DFT results

With r²SCAN+rVV10 shifted to the HSE06 gap, we obtain for C₁₇H₁₇N₃O₂ (Pc, No. 7) a n (λ = 589 nm, E at 8° to a) of 1.78, a refractive index along the b axis at 589 nm of 1.79 and a refractive index at 589 nm for light polarized nearly perpendicular to the ab plane of 2.16. Calculations on ordered W₀.₅Mo₀.₅Te₂ (P-6m2, No. 187) with r²SCAN+rVV10 shifted to the HSE06 gap yield a refractive index at 589 nm (E ⊥ c) of 5.04 and a real part of the refractive index for E ∥ c at 589 nm of 3.94. Calculations on SrZrN₂ (R-3m, No. 166) with r²SCAN shifted to the HSE06 gap yield a refractive index at 589 nm (E ⊥ c) of 3.35 and a real part of the refractive index for E ∥ c at 589 nm of 3.19. With r²SCAN shifted to the HSE06 gap, we obtain for ZnPt(CN)₄ (P4₂/mcm, No. 132) a refractive index at 589 nm (E ⊥ c) of 1.68 and a real part of the refractive index for E ∥ c at 589 nm of 1.82. Calculations on Rb₃La₂PuO₆ (C2/m, No. 12) with r²SCAN shifted to the HSE06 gap yield a refractive index at 589 nm for light polarized nearly perpendicular to the ab plane of 1.88, a RI at 589 nm (vibration direction 8° from b) of 2.01 and a n (λ = 589 nm, E at 11° to a) of 2.02. With r²SCAN+rVV10 shifted to the HSE06 gap, we obtain for Rb₃Pr₂YSe₆ (C2/m, No. 12) a refractive index at 589 nm normal to the ab plane of 2.31, a refractive index along the b axis at 589 nm of 2.47 and a refractive index at 589 nm for light polarized along a of 2.47. With r²SCAN+U shifted to the HSE06 gap, we obtain for LiTlCo₂F₈ (Cmmm, No. 65) a refractive index at 589 nm for light polarized along a of 1.67, a refractive index along the b axis at 589 nm of 1.61 and a real part of the refractive index for E ∥ c at 589 nm of 1.68. Calculations on Lu(CH₃ON)₂(HCO₂)₃ (C2, No. 5) with r²SCAN shifted to the HSE06 gap yield a n (λ = 589 nm, E at 25° to a) of 1.60, a refractive index at 589 nm at 44° to the c axis of 1.65 and a refractive index along the b axis at 589 nm of 1.65. With r²SCAN+rVV10 shifted to the HSE06 gap, we obtain for Mg₄MnSe₅ (Cm, No. 8) a refractive index at 589 nm at 51° to the c axis of 2.21, a n (λ = 589 nm, E at 22° to a) of 2.21 and a refractive index along the b axis at 589 nm of 2.24. Calculations on TlIn₂TiI₆ (P1, No. 1) with r²SCAN+U+rVV10 shifted to the HSE06 gap yield a refractive index at 589 nm at 54° to the c axis of 2.53, a RI at 589 nm (vibration direction 23° from b) of 2.60 and a n (λ = 589 nm, E at 43° to a) of 2.73. Calculations on Cd4ZnO5 (I4) with r²SCAN shifted to the HSE06 gap yield a refractive index at 589 nm (E ⊥ c) of 2.41 and a real part of the refractive index for E ∥ c at 589 nm of 2.42. With r²SCAN+rVV10 shifted to the HSE06 gap, we obtain for Na₄Dy₃ErSe₈ (R-3m, No. 166) a refractive index at 589 nm (E ⊥ c) of 2.59 and a real part of the refractive index for E ∥ c at 589 nm of 2.41.